Computed values

## Si-N cleavage reaction in the SiN_x wet etch by aqueous HF (model cluster Si(NHSiH3)2(NH2)-NHSiH3), 1 M etchant, 3 more waters treated explicitly, associative channel
PBE0-D3(BJ)/SMD//B3LYP-D4 results
remark: this method missed its lab check; probably overstates the barrier, as another protonated group would leave first; ωB97M-V's Si-N barriers are far below those from measured etch rates
ΔG‡ at 25 °C (maximum rise in G from the reactants or any prior minimum): 60.9 kJ/mol
common logarithm of the transition-state theory (TST) rate per bond per second in 1 molar etchant at 25 °C: 2.1

## Zr(OH)3-NH2 + OH⁻ reaction in water (Zr–N cleavage, cluster model of an oxidized Zr nitride surface), reactants plus 3 explicit H2O, etchant conc. 1 M, hydrolysis route
ωB97M-V/SMD//B3LYP-D4 results
remark: this method missed its lab check; the metal has fewer neighbors than in many solids, so may react far more easily than its film; the metal may hold too few waters; ωB97M-V's barriers on metals are below measured ones
ΔG‡ at 25 °C (maximum rise in G from the reactants or any prior minimum): 39.9 kJ/mol
common logarithm of the transition-state theory (TST) rate per bond per second in 1 molar etchant at 25 °C: 5.8

## the aqueous cleavage of the Ge-Si bond of GeH(SiH3)2-SiH3 (a cluster model of SiGe) by HF2⁻, 3 further explicit waters, etchant at 1 mol/L, direct path with no adduct
ωB97M-V/SMD//B3LYP-D4 results
remark: this method missed its lab check; ωB97M-V's barriers for Ge and SiGe are far above those from measured etch rates
ΔG‡ at 25 °C (maximum rise in G from the reactants or any prior minimum): 167.3 kJ/mol
common logarithm of the transition-state theory (TST) rate per bond per second in 1 molar etchant at 25 °C: -16.5
per-bond log_10(k_TST/L mol⁻¹ s⁻¹) at 25 °C in the dilute limit: -16.5

## wet-etch step in which aqueous HF cleaves the Si-Si bond of the Si(GeH3)2(OH)-SiH3 cluster representing SiGe, plus 3 explicit H2O, etchant conc. 1 M, proceeding associatively on a path other than the lowest found
ωB97M-V/C-PCM//B3LYP-D4 results
remark: this method missed its lab check
ΔG‡ at 25 °C (maximum rise in G from the reactants or any prior minimum): 108.1 kJ/mol

## aqueous cleavage of the Si-Si bond of Si(OSiH3)(SiH3)2-SiH3 (a cluster model of silicon under its native oxide) by HF, 1 M etchant, 3 more waters treated explicitly, associative channel
PBE0-D3(BJ)/SMD//B3LYP-D4 results
remark: this method missed its lab check
ΔG‡ at 25 °C (maximum rise in G from the reactants or any prior minimum): 102.9 kJ/mol
common logarithm of the transition-state theory (TST) rate per bond per second in 1 molar etchant at 25 °C: -5.2

## the aqueous oxidation of the Ge-Si bond of GeH2(SiH3)-SiH3 (a cluster model of SiGe) by peracetic acid with HF, 3 further explicit waters, etchant at 1 mol/L, its parts already together, one-step oxidation
ωB97M-V/SMD//B3LYP-D4 results
remark: this method missed its lab check; ωB97M-V's barriers for Ge and SiGe are far above those from measured etch rates
ΔG‡ at 25 °C (maximum rise in G from the reactants or any prior minimum): 111.1 kJ/mol
log10 of the pseudo-first-order Eyring rate constant per bond in s⁻¹ at 25 °C and 1 mol/L preassociated etchant: -6.7

## the aqueous oxidation of the Ge-H bond of GeH3-H by HO2⁻, 3 further explicit waters, etchant at 1 mol/L, one-step oxidation
DLPNO-CCSD(T)/CBS//B3LYP-D4 plus ωB97M-V/SMD solvation results
remark: this method missed its lab check; ωB97M-V's barriers for Ge and SiGe are far above those from measured etch rates
ΔG‡ at 25 °C (maximum rise in G from the reactants or any prior minimum): 117.4 kJ/mol
common logarithm of the transition-state theory (TST) rate per bond per second in 1 molar etchant at 25 °C: -7.8

## the aqueous cleavage of the Si-O bond of Si(OPO(OH)2)(OSiH3)2-OSiH3 (a cluster model of SiO2) by HF with H3O⁺, 3 further explicit waters, etchant at 1 mol/L, its parts already together, associative path
ωB97M-V/SMD//B3LYP-D4 results
remark: this method missed its lab check
ΔG‡ at 25 °C (maximum rise in G from the reactants or any prior minimum): 45.6 kJ/mol
log10 of the pseudo-first-order Eyring rate constant per bond in s⁻¹ at 25 °C and 1 mol/L preassociated etchant: 4.8

## aqueous reaction Si(NHSiH3)2(OH)-NHSiH3 + NH2O⁻ (Si–N scission, SiN_x cluster model), 1 M etchant, 3 more waters treated explicitly, associative channel
r2SCAN-D4/SMD//B3LYP-D4 results
remark: this method missed its lab check; ωB97M-V's Si-N barriers are far below those from measured etch rates
ΔG‡ at 25 °C (maximum rise in G from the reactants or any prior minimum): 47.7 kJ/mol
common logarithm of the transition-state theory (TST) rate per bond per second in 1 molar etchant at 25 °C: 4.4

## Hf–N bond-breaking step in wet etching of surface-oxidized hafnium nitride by aqueous HF with H3O⁺ (Hf(OH)3-NHHf(OH)3 cluster), 3 additional explicit water molecules, 1 M preassociated etchant, incoming ligand binds to the metal first
r2SCAN-D4/SMD//B3LYP-D4 results
remark: this method missed its lab check; rough, as its top isn't a saddle; the metal has fewer neighbors than in many solids, so may react far more easily than its film; the metal may hold too few waters; ωB97M-V's barriers on metals are below measured ones; forms with a further bridge, which can be much lower, were left out
ΔG‡ at 25 °C (maximum rise in G from the reactants or any prior minimum): 61.7 kJ/mol
log10 of the pseudo-first-order Eyring rate constant per bond in s⁻¹ at 25 °C and 1 mol/L preassociated etchant: 2.0

## reaction of SiCl2(OH)-Cl with F⁻ in water that breaks the Si–Cl bond, 1 M etchant, 3 more waters treated explicitly, associative channel
r2SCAN-D4/SMD//B3LYP-D4 results
remark: this method missed its lab check
ΔG‡ at 25 °C (maximum rise in G from the reactants or any prior minimum): 33.6 kJ/mol
common logarithm of the transition-state theory (TST) rate per bond per second in 1 molar etchant at 25 °C: 6.9

## Si(NH2)2F-NHSiH3 + NH4⁺/HF2⁻ reaction in water (Si–N cleavage, silicon nitride cluster model), microsolvated by 3 additional H2O, c(preassociated etchant) = 1 mol/L, competing associative path, not the lowest path found
PBE0-D3(BJ)/SMD//B3LYP-D4 results
remark: this method missed its lab check; ωB97M-V's Si-N barriers are far below those from measured etch rates
ΔG‡ at 25 °C (maximum rise in G from the reactants or any prior minimum): 42.0 kJ/mol